Computed values

Formula & Space group & Functional & Remark & Pugh's ratio B/G & Longitudinal wave speed c_L [km/s] & v_t [km/s] & Debye sound velocity v_D [km/s] & Debye temperature T_D [K] & Minimum lattice contribution to the thermal conductivity [W m-1 K-1] \\
\hline
Ag2 Ba6 Ir1 & P2₁/c & r2SCAN & metallic, and in good metals electrons carry most of the heat & 2.39 & 2.09 & 1.09 & 1.21 & 102 & 0.19 \\
Cd1 Mg1 S1 Se1 & R3m & r2SCAN+rVV10 & - & 3.30 & 4.40 & 2.04 & 2.30 & 233 & 0.55 \\
Ge1 Lu1 Pt1 & Pnma & r2SCAN & metallic, and in good metals electrons carry most of the heat & 2.37 & 4.08 & 2.12 & 2.37 & 267 & 0.66 \\
Bi1 Ir2 O6 & P3̄1m & r2SCAN & - & 2.48 & 4.76 & 2.44 & 2.73 & 347 & 0.98 \\
Fe3 Ga1 Nb2 & P6₃/mmc & r2SCAN & metallic, and in good metals electrons carry most of the heat & 1.89 & 5.76 & 3.21 & 3.57 & 442 & 1.2 \\
F6 Ge2 Mn1 & P2₁/c & r2SCAN+U & - & 1.43 & 2.80 & 1.69 & 1.86 & 218 & 0.53 \\
Ag3 Co1 Ti8 & P4/mmm & r2SCAN & metallic, and in good metals electrons carry most of the heat & 2.15 & 5.61 & 3.01 & 3.36 & 393 & 1.0 \\
Cu2 S1 Y4 & C2/m & r2SCAN & metallic, and in good metals electrons carry most of the heat & 2.34 & 4.59 & 2.39 & 2.68 & 277 & 0.63 \\
Au4 Pd4 Ti1 & I4/mmm & r2SCAN & metallic, and in good metals electrons carry most of the heat & 3.30 & 4.06 & 1.88 & 2.12 & 251 & 0.69 \\
Pt12Ga3Sn & P4/mmm & r2SCAN & metallic, and in good metals electrons carry most of the heat & 2.82 & 4.37 & 2.15 & 2.41 & 289 & 0.78 \\
Pd3 Sc2 Sn1 & P3̄m1 & r2SCAN & metallic, and in good metals electrons carry most of the heat & 3.43 & 4.67 & 2.14 & 2.41 & 276 & 0.74 \\
zinc-blende BeS & F-43m & r2SCAN & - & 1.39 & 8.98 & 5.44 & 6.01 & 736 & 1.9 \\
In6 Mg6 Sr1 & Immm & r2SCAN & metallic, and in good metals electrons carry most of the heat & 1.65 & 4.00 & 2.31 & 2.57 & 263 & 0.57 \\
Cr2 Ga4 Sc1 & I4/mmm & r2SCAN & metallic, and in good metals electrons carry most of the heat & 1.45 & 5.18 & 3.10 & 3.43 & 407 & 1.0 \\
C₆H₈Br₂HgN₂ & P1̄ & r2SCAN+rVV10 & - & 2.30 & 2.37 & 1.25 & 1.39 & 180 & 0.51 \\
Nb3V3Rh2 & R32 & r2SCAN & metallic, and in good metals electrons carry most of the heat & 2.24 & 6.36 & 3.37 & 3.76 & 452 & 1.2 \\
TmMn2Ge2 & I4/mmm & r2SCAN & metallic, and in good metals electrons carry most of the heat & 1.82 & 4.35 & 2.45 & 2.72 & 311 & 0.76 \\
Al1 Ba1 In1 & Pnma & r2SCAN & metallic, and in good metals electrons carry most of the heat & 1.27 & 3.79 & 2.35 & 2.59 & 249 & 0.49 \\
Ba1 Cu1 Sc1 Te3 & P2₁/m & r2SCAN+rVV10 & - & 1.80 & 3.55 & 2.00 & 2.23 & 213 & 0.43 \\
Ta6PtIn & Pm-3 & r2SCAN & metallic, and in good metals electrons carry most of the heat & 2.38 & 4.49 & 2.33 & 2.60 & 297 & 0.74 \\
Mn2TaSi & Fm-3m & r2SCAN & metallic, and in good metals electrons carry most of the heat & 2.00 & 6.34 & 3.47 & 3.87 & 498 & 1.4 \\
S1 Sb2 Te2 & R3̄m & r2SCAN+rVV10 & - & 1.59 & 3.14 & 1.84 & 2.04 & 195 & 0.39 \\
Fe7 Si1 & I4/mmm & r2SCAN & metallic, and in good metals electrons carry most of the heat & 2.35 & 5.99 & 3.12 & 3.49 & 460 & 1.3 \\
Cs1 S4 Sb2 & P1̄ & r2SCAN+rVV10 & - & 1.73 & 3.02 & 1.72 & 1.92 & 188 & 0.39 \\
La1 S6 Y3 & P2₁/m & r2SCAN & - & 2.12 & 5.44 & 2.93 & 3.27 & 337 & 0.75 \\
Sm1 Zn12 & I4/mmm & r2SCAN & metallic, and in good metals electrons carry most of the heat & 1.54 & 4.74 & 2.80 & 3.10 & 372 & 0.93 \\
C₈H₈O₄W & Aea2 & r2SCAN+rVV10 & - & 2.16 & 2.54 & 1.36 & 1.52 & 203 & 0.59 \\
Sb7 Sn1 & Pm & r2SCAN+rVV10 & metallic, and in good metals electrons carry most of the heat & 1.70 & 3.21 & 1.84 & 2.05 & 195 & 0.39 \\
Al1 Co6 Ge1 & P4/mmm & r2SCAN & metallic, and in good metals electrons carry most of the heat & 2.37 & 5.57 & 2.89 & 3.24 & 426 & 1.2 \\
Mg1 Rh5 Sc4 & P4/mmm & r2SCAN & metallic, and in good metals electrons carry most of the heat & 2.16 & 5.62 & 3.01 & 3.36 & 396 & 1.0 \\
Sc4Co2Ag & R-3m & r2SCAN & metallic, and in good metals electrons carry most of the heat & 2.37 & 4.79 & 2.49 & 2.79 & 314 & 0.78 \\
C₁₄H₁₈O₂ & P1̄ & r2SCAN+rVV10 & - & 2.62 & 3.75 & 1.89 & 2.11 & 313 & 1.0 \\